crystal	space group	case	method	result	experimental value
PbPo	Fm-3m	(110) surface	r2SCAN+rVV10	surface energy 0.41 J/m²	-
GaMg2AgTe4	I-42m	-	AFQMC on cohesion (against r2SCAN)	correction by AFQMC to the cohesive energy 0.04 eV per atom	-
rutile iridium(IV) oxide	-	-	DFT-r2SCAN	formation energy -0.95 eV per atom	formation enthalpy = -57.7 kcal/mol (TiO2 type, 298 K)
Ir2B3	P63/mmc	-	DFT-r2SCAN	net magnetic moment 0.00 μB per atom	-
AgP2 (silver diphosphide)	P21/c	-	DFT-r2SCAN	formation energy -0.05 eV per atom	formation enthalpy = -44.8 kJ/mol (298 K, relative to white phosphorus)
Th3B2C3	P2/m	-	DFT-PBEsol	net magnetic moment 0.00 μB per atom	-
MnCa5O6	C2/m	-	DFT-HSE06	Young's modulus in HSE06 185 GPa; shear modulus 74 GPa; bulk modulus 120 GPa; shear modulus of the softest plane and direction 63.7 GPa; universal index of elastic anisotropy 0.060	-
Ge2VO6	C2/c	-	r2SCAN+U	net magnetic moment 0.11 μB per atom	-
HgAsP	R3m	-	HSE06, with r2SCAN's spin-orbit correction	theoretical band gap in the cell 0.83 eV	-
ZnGeAsP	I212121	-	the RPA on the bulk modulus (on r2SCAN's orbitals)	bulk modulus by the RPA 76.8 GPa	-
Ga4Au3Sr (112) surface	P4/mmm	-	DFT-r2SCAN	surface energy 0.80 J/m²	-
Al8Fe4Y	I4/mmm	transition: Curie	r2SCAN linear response	Curie-Weiss temperature by linear response 725 K	Curie-Weiss temperature = -16 K (ThMn12 type)
SnBe2GeP4 (101) surface	I-4	-	DFT-r2SCAN	surface energy 1.05 J/m²	-
AlSiS	Cmcm	-	AFQMC on cohesion (with the RPA's size correction)	cohesive energy by AFQMC 4.38 eV per atom; share of the cohesive energy that comes from correlation 34.2 %	-
ordered MgTe0.75Se0.25	Pm-3m	-	DFT-r2SCAN	shear modulus 36 GPa; Young's modulus 88 GPa	-
NbZr3C4	R-3m	-	the RPA on formation and cohesion (on r2SCAN's orbitals)	cohesive energy by the RPA 7.59 eV per atom	-